Calculated properties

Q: What does r2SCAN give for F<sub>C</sub> in 4H-CSi (P6<sub>3</sub>mc) (C site with quasi-cubic stacking, spin magnetic moments of 1 μB in the 0 charge state and 0 μB in the -1 charge state, with the -1 state in a metastable atomic configuration) (remark: one charge would lose its carrier to a band; such values missed their lab check)?
A: The spectral width of the emission at T = 0 K (h⁺ capture, initial q = -1) is 0.44 eV.

Q: What does scalar-relativistic r2SCAN give for an isolated pair of neutral Pt and Pb atoms (lowest electronic state found, the interaction energy over the bare nuclei's repulsion) (remark: not checked against measurements; lacks spin-orbit coupling, which matters here)?
A: The screening function φ(1.2 Å) is 0.00208, the screening function φ(1.3 Å) is 0.00146, the screening function φ(1.4 Å) is 0.00101, the screening function φ(1.5 Å) is 0.000685, the screening function φ(1.6 Å) is 0.000438 and the screening function φ(1.8 Å) is 0.000135.

Q: What does scalar-relativistic CCSD(T) give for an isolated pair of neutral B and Zr atoms (lowest electronic state found, relative to the separate atoms) (remark: not checked against measurements)?
A: The pair interaction energy at an interatomic distance of 0.125 Å is 9355.8 eV, the pair interaction energy at an interatomic distance of 0.15 Å is 6753.2 eV, the pair interaction energy at an interatomic distance of 0.2 Å is 3930.6 eV, the pair interaction energy at an interatomic distance of 0.25 Å is 2552.3 eV, the pair interaction energy at an interatomic distance of 0.3 Å is 1739.2 eV and the pair interaction energy at an interatomic distance of 0.35 Å is 1202.3 eV.

Q: What does harmonic transition-state theory on optB88-vdW//rev-vdW-DF2 give for the reaction [CH3][N]1[Si]2[N]([CH3])[C]12[CH3]* → cyclo[C(CH3)N(CH3)SiN(CH3)]* on Ir(111) (remark: the same calculation in rev-vdW-DF2 missed its lab check on barriers; an earlier saddle may be higher; further bonds break past the saddle)?
A: The decadic logarithm of the forward rate coefficient in s⁻¹ at 200 °C is -2.0, the decadic logarithm of the forward rate coefficient in s⁻¹ at 300 °C is -0.1, the decadic logarithm of the forward rate coefficient in s⁻¹ at 400 °C is 1.2 and the log₁₀ of the backward rate constant k<sub>b</sub> (s⁻¹) at 300 °C is 8.0.

Task: estimate the PBEsol result for rhombohedral InPbRh<sub>3</sub>S<sub>2</sub> (R-3m) (structure optimized with r2SCAN).
Answer: ρ₀λ product along a (constant mean free path approximation) 35.9 ×10⁻¹⁶ Ω m², resistivity–mean free path product for transport along c, constant-λ approximation 89.7 ×10⁻¹⁶ Ω m² and ρ×λ figure of merit (constant mean free path, from the isotropic average of the conductivity tensor) 44.9 ×10⁻¹⁶ Ω m²

Q: What does transition-state theory on optB88-vdW//r2SCAN+rVV10 give for the reaction Hf(NMe2)4 → Hf(NMe2)3* + NMe2* (Hf(NMe2)4 = tetrakis(dimethylamido)hafnium) at a full inhibitor layer of (dimethylamino)dimethyl(octyl)silane (bound by SiMe2(nOct)(NMe2) → SiC12H28N* + ½ H2; 1.3 per nm²) on Cu(111) (clean surface) (in-plane cell area 1.48 nm², pressure of the gas 10 Pa) (remark: not checked against measurements; an unconfirmed saddle; the inhibitors move aside, over an unknown barrier; with estimated vibrations)?
A: The decadic logarithm of the rate coefficient in s⁻¹ for reaction out of the adsorbed state at 250 °C is -3.9.

Task: estimate the RPBE ΔSCF on r2SCAN+rVV10 geometries result for a C atom (in C2H5S; bonded to 3 H and C) of reacted EtSH (split into C2H5S (on Rh) and H (on Rh)) on bare Rh(111) (coverage 1.01 per nm²) (remark: not checked against measurements; other products may be lower).
Answer: core-level C 1s binding-energy shift (relative to C bonded to 3 H and C in gaseous EtSH, after adding the adsorbate-free surface's work function) -0.97 eV

Q: What does r2SCAN+rVV10 on rev-vdW-DF2 geometries give for an ordered monolayer of the carboxylic acid C12H24O2 (R-COOH → RCOO* + ½ H2, R = undecyl) on adsorbate-free W(110) surface (remark: not checked against measurements; a small difference, which magnifies errors; at one density or more, a carboxylate has bent over, and binds through its carbon too)?
A: The ΔE<sub>rxn</sub> per additional molecule for a coverage change from 3.54 to 4.04 nm⁻² (exothermic if negative) is -1.7 eV.

Q: What does optB88-vdW//r2SCAN+rVV10 give for MoCl5 adsorbed on a full inhibitor layer of butylamine (bound by BuNH2 → C4H10N* + ½ H2; 5.6 per nm²) on clean TiN(100) surface (1.78 nm² supercell) (remark: not checked against measurements; the adsorbed precursor is ionized, so this holds only at about one per cell)?
A: The ΔE<sub>ads</sub> for the molecularly adsorbed state (negative = stable) is -1.49 eV.

Task: estimate the harmonic transition-state theory on optB88-vdW//rev-vdW-DF2 result for the reaction Al(CH3CH(CH2)CH3)3F* → Al(CH3CH(CH2)CH3)2F* + CH3CH(CH2)CH3* on Al/Ir-terminated IrAl(110) (remark: the same calculation in rev-vdW-DF2 missed its lab check on barriers; a bond is so stretched that an adsorbate may be little more than its pieces; the barrier may be far too high, as the path may not begin at the reactant's lowest pose; the path may not begin at the reactant's pose).
Answer: decadic logarithm of the forward rate coefficient in s⁻¹ at 200 °C 6.3, decadic logarithm of the forward rate coefficient in s⁻¹ at 300 °C 7.5, decadic logarithm of the forward rate coefficient in s⁻¹ at 400 °C 8.4 and common logarithm of the rate constant of the back reaction in s⁻¹ per site, at 300 °C and unit coverages -0.7

Q: What does RPBE + transition-state theory with r2SCAN vibrations give for Si vacancy in IrSi (Pnma) (remark: the same calculation in r2SCAN missed its lab check on diffusion in compounds; the perfect crystal would probably distort at 0 K; the crystal distorts easily, so it may depend on the cell)?
A: The log10 of the defect diffusion coefficient along the b axis in cm²/s at 300 °C is -12.0.

Task: estimate the r2SCAN result for nitrogen substituting for oxygen in amorphous indium gallium zinc oxide (In:Ga:Zn = 2:1:1) (q = -1, nitride configuration, d(N–Zn) = 1.89 Å, d(N–In) = 2.09, 2.10, 2.13 Å) (remark: a learned potential made the glass).
Answer: highest defect-mode frequency in the harmonic, fixed-host approximation 660 1/cm and QTAIM charge of that N atom -1.52 e

Task: estimate the PBEsol ΔSCF on r2SCAN+rVV10 geometries result for a surface O atom (bonded to Ru, and to Si of the adsorbate; 0.9 Å above the adsorbate-free surface's top heavy atom) beside reacted SiBr4 (split into Br2Si (on O and Ru) and 2 × Br (on Ru)) on (2×2)-O_hcp/Ru(0001) at θ_O = 0.25 (surface coverage 0.99 nm⁻²) (remark: its lab check passed, but had no case like this; other products may be lower).
Answer: binding energy E<sub>b</sub> of the oxygen 1s level with respect to the Fermi energy after calibration to one experimental line 529.41 eV

Task: estimate the ωB97X-D3(BJ) result for the first-order saddle point on the gas-phase ligand-exchange pathway from Nb(CH<sub>3</sub>)<sub>3</sub>Cl<sub>2</sub> + AlH<sub>3</sub> to NbH(CH<sub>3</sub>)<sub>2</sub>Cl<sub>2</sub> + AlH<sub>2</sub>(CH<sub>3</sub>) (reaction path with spin multiplicity 1).
Answer: forming Al–C bond length 2.38 Å and Mayer bond order of the developing aluminum–carbon bond 0.32

Task: estimate the ωB97M-V/C-PCM//B3LYP-D4 result for the aqueous cleavage of the Si-O bond of Si(OSiH3)2(CH3)-OSiH3 (a cluster model of a low-k organosilicate) by NH2OH (by its O) (3 further explicit waters, etchant at 1 mol/L, associative path) (remark: this method missed its lab check).
Answer: Gibbs free energy of the reactant complex relative to the separated reactants at 25 °C 37.8 kJ/mol, ΔG of TS1 for Si-O bond formation at 25 °C with respect to the separate reactants 66.4 kJ/mol, ΔG<sub>IM</sub> relative to the sum of the isolated reactants (adduct intermediate, T = 25 °C) 59.7 kJ/mol, Gibbs free energy of TS2 (Si–O bond cleavage with H transfer) relative to the separated reactants at 25 °C 101.6 kJ/mol and product-complex free energy at 25 °C, referenced to the free reactants 59.3 kJ/mol

Task: estimate the PBEsol + harmonic transition-state theory on rescaled r2SCAN geometries and vibrations result for S<sub>i</sub> diffusion in tetragonal Al<sub>2</sub>Cu (I4/mcm) (direction of minimum diffusivity, lying in the (001) plane) (remark: not checked against measurements; most of the impurity would be trapped at vacancies, so a measured diffusivity would be lower).
Answer: log10 diffusivity (m²/s, T = 100 °C) -28.5, log10 diffusivity (m²/s, T = 400 °C) -18.4, log10 diffusivity (m²/s, T = 800 °C) -13.7, apparent activation energy of the diffusion coefficient at 400 °C 1.68 eV and log10 D<sub>0</sub> (D<sub>0</sub> in m²/s, T = 400 °C) -5.8

Q: What does r2SCAN with HSE06 band edges give for Ti on Zr's site in ZrO2 (Pca21) (remark: the carriers may be the host's own; a charge may not be stable; this method missed its lab check)?
A: The upper limit of the stable charge-state range is 2 e.

Task: estimate the rev-vdW-DF2 result for the band of the bend of OH bonded to Si (the lower in wavenumber of 2 such; one mode per cell) at the reacting site before the step O-H* + Si(nPr)(OMe)3 → O-Si(nPr)(OMe)2* + MeOH on α-cristobalite SiO<sub>2</sub>(101) surface with 4.9 single silanol groups per nm² (cell area 1.6 nm²) (remark: not checked against measurements).
Answer: IR intensity per cell with the field normal to the surface 160 km/mol

Q: What does optB88-vdW//rev-vdW-DF2 give for monoclinic AlCu(100) surface (C2/m) (outer planes as cut: Cu/AlCu/Cu/Al at depths of 0.0/1.1/2.2/2.3 Å, axes: 12.1 × 4.1 × 6.9 Å) (remark: not checked against measurements)?
A: The work function Φ is 4.58 eV.

Task: estimate the transition-state theory on HSE06-D3(BJ)//r2SCAN+rVV10 result for the reaction N-[C4H8O]* + Hf(OtBu)4 → N-Hf(OtBu)3* + [C4H8O]OtBu* (Hf(OtBu)4 = tetrakis(tert-butoxo)hafnium) at a full inhibitor layer of butanal (bound by butanal → C4H8O*; 0.9 per nm²) on amorphous Si3N4 with 4.3 NH2 and 4.3 NH per nm² (1.16 nm² cell, gas at 10 Pa) (remark: not checked against measurements; a higher saddle may lie on the way; an unconfirmed saddle; crowded by its periodic images; its edge-sharing tetrahedra may be unusually reactive; one patch of a glass that a learned potential made; the product can fall back, so it assumes a further step that takes 1 s; the slab has a lower form; with estimated vibrations).
Answer: log₁₀ of the net reaction rate per surface site (s⁻¹) at 150 °C, side reactions ignored -25.0, log₁₀ of the net reaction rate per surface site (s⁻¹) at 250 °C, side reactions ignored -22.1 and log₁₀ of the net reaction rate per surface site (s⁻¹) at 350 °C, side reactions ignored -21.7

Task: estimate the B2GP-PLYP-D3(BJ)//ωB97X-D3(BJ) result for gaseous MoCp⁻ (septet, anion of: (cyclopentadienyl)molybdenum).
Answer: electronic energy of the triplet relative to the septet 0.51 eV

Task: estimate the PBEsol result for a 3-atom palladium nucleus on clean θ-TaN(0001) (Ta-terminated) (most stable configuration found, no reaction with the surface) (remark: the same calculation in r2SCAN+rVV10 missed its lab check).
Answer: energy per atom to break the cluster up completely into isolated adatoms on the surface 0.04 eV, E<sub>detach</sub> (one atom to an isolated adatom) 0.11 eV, excess energy per atom relative to the bulk metal -1.01 eV and E<sub>bind</sub> per atom, free-atom reference (positive = stable) 5.45 eV

Task: estimate the r2SCAN+rVV10 result for the perovskite phase of CaTiO<sub>3</sub> (cell and ions fully relaxed at 0 GPa, Pnma) (remark: not checked against measurements).
Answer: mean Ca–X distance (X = bonded atom) 2.462 Å, shortest Ca–X bond (X = any bonded atom) 2.330 Å, ECoN(Ca) 7.7, largest Ca displacement magnitude u<sub>max</sub> from ideal positions 0.23 Å, mean Ti–X distance (X = bonded atom) 1.953 Å and shortest Ti–X bond (X = any bonded atom) 1.948 Å

Q: What does scalar-relativistic MP2 give for a neutral P atom interacting with a neutral Te atom in vacuum (lowest state found, classical two-body scattering using the repulsive portion of V(R), COM collision energy) (remark: not checked against measurements)?
A: The transport cross section at 100 eV is 4.34 Å², the transport cross section at 300 eV is 2.55 Å² and the transport cross section at 1000 eV is 1.31 Å².